monoclinic In$_{3}$Al$_{3}$As$_{5}$P in #8
functional: PBEsol+D3(BJ)
remark: doubtful: it includes the strain energy of another functional's geometry
E$_{mix}$ (ref. InAlAs$_{2}$ and InAlP$_{2}$, both Cm): 2.247 meV/atom